Computed values

When a C atom (in a molecule with no bond to the surface; bonded to 2 H and 2 C) of intact adsorbed Si(nPr)(OMe)3 on α-cristobalite SiO2(101) with 2.4 OSiMe3 and 2.4 OH per nm² (coverage 0.61 per nm²) is calculated with HSE06 ΔSCF on r²SCAN+rVV10 geometries (remark: not checked against measurements; one of several forms of this termination), the core-level C 1s binding-energy shift (relative to C bonded to 2 H and 2 C in gaseous Si(nPr)(OMe)3) is -0.35 eV.

We ran PBEsol on HSE06 geometries on a C-on-Si antisite defect adjacent to a Mg atom occupying a Si lattice site in 4H-SiC (4H polytype, charge -1, spin 1/2, on the quasi-cubic site of Si and the quasi-cubic site of Si, about C1 symmetry, nucleus: C with 1 C at 1.57 Å, 2 Si at 1.92 to 1.93 Å and 1 Mg at 2.26 Å, with the most spin) and found that its isotropic ¹³C hyperfine coupling a is 45.9 MHz, its axial ¹³C hyperfine coupling b (A∥ = a + 2b) is 46.0 MHz and its net spin on the atom (in its Voronoi cell) is 0.485 electrons.

When an O atom (bonded to 3 Ga at 1.86 to 1.90 Å) in amorphous InGaO_x (In/Ga = 1/5) (quenched structure 6, no defects) is calculated with LAK on r²SCAN geometries (remark: such values missed their lab check; a learned potential made the glass), the quadrupole coupling C_Q of ¹⁷O is 4.67 MHz.

When an O atom (bonded to 3 In and 1 Zn at 2.11 to 2.30 Å) in amorphous mixed oxide of indium, gallium and zinc in the atomic proportions 5:1:3 (quenched structure 5, no defects) is calculated with LAK on r²SCAN geometries (remark: such values missed their lab check; a learned potential made the glass), the quadrupole coupling C_Q of ¹⁷O is 3.00 MHz.

When an O atom occupying a P lattice site adjacent to H in an interstitial position in InP (charge +1, spin 1/2, about C3v symmetry, nucleus: In with 1 O at 2.39 Å, 3 P at 2.52 to 2.55 Å and 1 H at 2.70 Å, 2.7 Å from the atom with the most spin, mean of 3 alike) is calculated with HSE06 (remark: this charge is never the stable one; the isotropic part lacks core polarization), the principal ¹¹⁵In hyperfine value (smallest in size) is 16.8 MHz, the principal ¹¹⁵In hyperfine value (middle in size) is 18.1 MHz and the principal ¹¹⁵In hyperfine value (largest in size) is 48.5 MHz.

When a Fe atom occupying a B lattice site in cubic BN (charge 0, spin 5/2, about Td symmetry, nucleus: B with 4 N at 1.55 to 1.57 Å, 4.44 Å from the atom with the most spin, mean of 12 alike) is calculated with r²SCAN on HSE06 geometries, the quadrupole coupling eQVzz/h of ¹¹B is -0.10 MHz and the net spin on the atom (in its Voronoi cell) is 0.000 electrons.

When the decomposition of adsorbed Si$_{3}$H$_{8}$ to adsorbed SiH$_{3}$SiHSiH$_{3}$ and adsorbed H on silicon-terminated C54 TiSi$_{2}$(111) with 8.8 preadsorbed bromine atoms per square nanometer (in-plane cell area 1.36 nm²) is calculated with harmonic transition-state theory on RPBE//rev-vdW-DF2 (remark: the layer has a lower arrangement that the search missed; the surface itself rearranges; counts from the reactant's rearranged layer; the top may be too high, as its layer is in a higher form than the reactant's; the search may have missed a lower arrangement of the layer; may include a further rebuilding of the surface; the layer is metastable), the log10 of the reaction probability per collision from the gas (300 °C, if the layer doesn't block it) is -36.5.

When the reaction YCl3(N2H4)* + N2H4(g) → YCl3(N2H4)2* at a top Y atom (originally bonded to 5 O) on clean bixbyite Y$_{2}$O$_{3}$(111) (surface area of 1.94 nm² per cell) is calculated with ωB97M-V//r²SCAN+rVV10 (remark: not checked against measurements; a state may be metastable), the reaction energy of the ligand's uptake is -0.93 eV.

When an O atom (bonded to 1 In and 3 Zn; 4.00 Å from the defect) at interstitial H (charge +1; as a hydroxyl; nearest metals Zn at 2.4 Å, Zn at 2.5 Å, In at 2.7 Å, In at 2.7 Å and Zn at 3.0 Å) in amorphous In-Zn oxide (In:Zn = 1:2) is calculated with r2SCAN (remark: not checked against measurements; a learned potential made the glass; without the cell's charged background, about 0.2 eV higher per unit of positive charge; with the core hole its sign may differ), the initial-state O 1s binding-energy shift (relative to its element's mean in the defect-free film) is -0.05 eV and the initial-state O 1s binding-energy shift (relative to the same atom without the defect) is 0.12 eV.

When tetragonal (P42/nmc) HfO2 with Mg on 6.25% of the cation sites and Nb on 12.5% of the cation sites (stress-free, one quasi-random Hf26Nb4Mg2O64 cell) is calculated with HSE06 on r²SCAN+rVV10 geometries (remark: the same calculation in r2SCAN+rVV10 missed its lab check; the tetragonal cell is distorted, and is tetragonal only on average), the energy relative to the polar Pca21 phase is 46.2 meV per formula unit.

We ran r2SCAN on V_Si on Si-terminated C11b WSi$_{2}$(101) (without reconstruction, thermodynamically most stable termination) (remark: this method missed its lab check on pure metals' adatoms; this ideal face wouldn't be stable in equilibrium) and found that its migration barrier (along [010]) is 1.12 eV and its migration barrier (across [010]) is 1.50 eV.

When Fe [Im-3m] (in shear on (110) along [001], other stresses relaxed) is calculated with PBEsol (remark: past the first instability in PBEsol), the distance between the Fe-Fe neighbours that the load stretches most (at 24.5% shear strain) is 2.802 Å, the distance between the Fe-Fe neighbours that the load stretches most (at 28% shear strain) is 2.861 Å, the distance between the Fe-Fe neighbours that the load stretches most (at 31.5% shear strain) is 2.919 Å and the distance between the Fe-Fe neighbours that the load stretches most (at 35% shear strain) is 2.977 Å.

We ran r²SCAN on r²SCAN+rVV10 geometries on a surface Hf atom (bonded to 5 O, and to N of the adsorbate; 0.9 Å below the adsorbate-free surface's top heavy atom) beside intact adsorbed N2 on clean monoclinic HfO$_{2}$(001) surface (0.95 nm⁻² coverage) (remark: the surface is metastable, as it has a lower form) and found that its Bader charge of Hf (ground state) is 2.59 e and its Bader charge of Hf (with the core hole, counting its charge) is 2.73 e.

When Zr at the Σ13 (431) symmetric tilt grain boundary about [$\bar{1}$11] in fcc Cu (Cu substitutional site, 1.3 Å off the boundary plane, 1 solute/0.98 nm²) is calculated with r2SCAN (remark: this method missed its lab check), the segregation energy from a substitutional site in bulk Cu (negative if bound) is -0.63 eV.

When an O atom (neighbours Zn at 2.12 Å (which has 5 O), In at 2.13 Å (6 O), In at 2.14 Å (6 O), In at 2.26 Å (4 O); 3.0 Å from the defect) at an O vacancy holding one H (charge -1; as H on metal; the missing O was bonded to 4 In; nearest metals In at 2.0 Å, In at 2.4 Å, Zn at 2.6 Å, In at 2.8 Å and In at 2.8 Å) in amorphous mixed oxide of indium, gallium and zinc in the atomic proportions 10:1:1 is calculated with HSE06 on r²SCAN geometries (remark: such values missed their lab check; a learned potential made the glass; it may ionize in a larger cell; metals trap two of the electrons, and in HSE06 such forms are almost never as stable as charge +1; includes a lasting rearrangement of the glass), the quadrupole coupling C_Q of ¹⁷O is 2.83 MHz and the field-gradient asymmetry η is 0.70.

When an O atom (bonded to 3 In; 1.93 Å from the defect) at interstitial H (charge -1; as a hydroxyl; nearest metals Zn at 2.4 Å, Zn at 2.5 Å, In at 2.7 Å, In at 2.8 Å and In at 3.0 Å) in amorphous InZnO_x (In/Zn = 2/1) is calculated with r2SCAN (remark: not checked against measurements; a learned potential made the glass; metals trap two of the electrons, and in HSE06 such forms are almost never as stable as charge +1; includes a lasting rearrangement of the glass; without the cell's charged background, about 0.2 eV higher per unit of positive charge; with the core hole its sign may differ), the initial-state O 1s binding-energy shift (relative to its element's mean in the defect-free film) is 0.12 eV and the initial-state O 1s binding-energy shift (relative to the same atom without the defect) is 0.17 eV.